With EAM (force field), we obtain for Al$_{2}$Ag$_{3}$Co$_{2}$ (C2/m, No. 12) (remark: doubtful: it relaxed to a cell whose proportions differ from the given one's by over 8%) a lowest optical phonon at the zone centre (negative if imaginary) of 84.72 cm⁻¹.
Calculations on AuLa$_{2}$LiO$_{2}$Se$_{2}$ (P$\bar{4}$m2, No. 115) with MACE-MPA-0+D3(BJ) (machine-learned potential) yield a lowest optical phonon at the zone centre (negative if imaginary) of 30.70 cm⁻¹.
Calculations on LiNCO (R3m, No. 160) with GGA-PBEsol yield a lowest optical phonon at the zone centre (negative if imaginary) of 80.43 cm⁻¹, a mean electronic relative permittivity of 2.560, a long-wavelength refractive index (mean over directions) of 1.600 and a birefringence (extraordinary less ordinary index) of 0.327.
With MACE-MPA-0 (machine-learned potential), we obtain for FeCo3Pt3 (R3m) a lowest optical phonon at the zone centre (negative if imaginary) of 41.19 cm⁻¹.
With r2SCAN+D3(BJ), we obtain for C$_{10}$H$_{4}$Cl$_{4}$N$_{2}$O$_{2}$ (C2/c, No. 15) a lowest optical phonon at the zone centre (negative if imaginary) of 24.08 cm⁻¹.
Calculations on cesium silver bismuth bromide double perovskite (external pressure of 3 GPa) with GGA-PBEsol yield a lowest optical phonon at the zone centre (negative if imaginary) of -28.56 cm⁻¹, a mean electronic relative permittivity of 5.944, a long-wavelength refractive index (mean over directions) of 2.438 and a birefringence (extraordinary less ordinary index) of 0.000.
Calculations on B3P2As (Pmm2) with GFN1-xTB (tight binding) yield a lowest optical phonon at the zone centre (negative if imaginary) of 135.0 cm⁻¹.
Calculations on Co$_{4}$NbGe$_{3}$ (I4/mmm, No. 139) with GGA-PBEsol yield a lowest optical phonon at the zone centre (negative if imaginary) of 71.60 cm⁻¹.
Calculations on PdNaCsSe$_{2}$ (Imm2, No. 44) with GGA-PBEsol yield a lowest optical phonon at the zone centre (negative if imaginary) of 34.96 cm⁻¹.
With EAM (force field), we obtain for Cu$_{4}$Pt$_{5}$Co (P4/mmm, No. 123) a lowest optical phonon at the zone centre (negative if imaginary) of 39.47 cm⁻¹.
Calculations on Au$_{2}$SrSiS$_{4}$ (I222, No. 23) with PET-MAD-S 1.6 (machine-learned potential) yield a lowest optical phonon at the zone centre (negative if imaginary) of 36.14 cm⁻¹.
Calculations on In4GaPSb4 (R3m) with PET-OMat-S (machine-learned potential) yield a lowest optical phonon at the zone centre (negative if imaginary) of 23.88 cm⁻¹.
Calculations on CO2 (R-3c) with BLYP+D3 yield a lowest optical phonon at the zone centre (negative if imaginary) of 47.80 cm⁻¹.
Calculations on In$_{5}$Ag$_{3}$ (Cm, No. 8) with PET-MAD-S 1.6 (machine-learned potential) yield a lowest optical phonon at the zone centre (negative if imaginary) of 23.06 cm⁻¹.
Calculations on SnCoTiLi (F$\bar{4}$3m, No. 216) with r²SCAN yield a lowest optical phonon at the zone centre (negative if imaginary) of 206.8 cm⁻¹.
Calculations on Cu$_{4}$Ru$_{3}$ (R3m, No. 160) with PET-OMat-S (machine-learned potential) yield a lowest optical phonon at the zone centre (negative if imaginary) of 49.37 cm⁻¹.
Calculations on Y2Co5P2 (P4/mmm) with GGA-PBEsol yield a lowest optical phonon at the zone centre (negative if imaginary) of 115.0 cm⁻¹.
With GGA-PBEsol, we obtain for InCuIrHf (F$\bar{4}$3m, No. 216) a lowest optical phonon at the zone centre (negative if imaginary) of 96.86 cm⁻¹.
With SevenNet-l3i5 (machine-learned potential), we obtain for Zn$_{4}$Co$_{3}$ (R$\bar{3}$m, No. 166) a lowest optical phonon at the zone centre (negative if imaginary) of 63.20 cm⁻¹.
With r2SCAN+D3(BJ), we obtain for CSe2 (P42/mnm) (at 3 GPa) a lowest optical phonon at the zone centre (negative if imaginary) of 55.63 cm⁻¹.
With SevenNet-l3i5 (machine-learned potential), we obtain for Ti3Cu2In3 (P-62m) a lowest optical phonon at the zone centre (negative if imaginary) of 72.31 cm⁻¹.
Calculations on PdFe$_{2}$B$_{2}$ (P4/mbm, No. 127) with GGA-PBEsol yield a lowest optical phonon at the zone centre (negative if imaginary) of 34.39 cm⁻¹.
With MACE-MPA-0 (machine-learned potential), we obtain for BiYO$_{2}$Te (P2$_{1}$/m, No. 11) a lowest optical phonon at the zone centre (negative if imaginary) of 58.22 cm⁻¹.
Calculations on CuPd$_{5}$Mn$_{2}$ (I4/mmm, No. 139) with MACE-MPA-0 (machine-learned potential) yield a lowest optical phonon at the zone centre (negative if imaginary) of 61.71 cm⁻¹.
Calculations on TaPt3 (Fm-3m) with PBEsol+SOC yield a lowest optical phonon at the zone centre (negative if imaginary) of 91.09 cm⁻¹.
With GGA-PBEsol, we obtain for AlCu$_{2}$Sc$_{2}$ (Immm, No. 71) a lowest optical phonon at the zone centre (negative if imaginary) of 117.2 cm⁻¹.
Calculations on AgF2H (R-3m) with PET-MAD-S 1.6 (machine-learned potential) yield a lowest optical phonon at the zone centre (negative if imaginary) of 114.2 cm⁻¹.
Calculations on Bi$_{2}$ZnAuLa (P3m1, No. 156) with GGA-PBEsol yield a lowest optical phonon at the zone centre (negative if imaginary) of 48.74 cm⁻¹.
Calculations on Mo$_{5}$MgTe$_{8}$ (F$\bar{4}$3m, No. 216) with vdW-DF3-opt1 yield a lowest optical phonon at the zone centre (negative if imaginary) of 44.98 cm⁻¹.
Calculations on Rb2Hg3Pb2S8 (P-1) with PET-MAD-S 1.6 (machine-learned potential) yield a lowest optical phonon at the zone centre (negative if imaginary) of 25.36 cm⁻¹.
Calculations on Mn2Ta5 (I4/mmm) with MACE-MPA-0 (machine-learned potential) yield a lowest optical phonon at the zone centre (negative if imaginary) of 45.63 cm⁻¹.
With PET-OMAD-S (machine-learned potential), we obtain for SnGePb4 (Cm) a lowest optical phonon at the zone centre (negative if imaginary) of 19.58 cm⁻¹.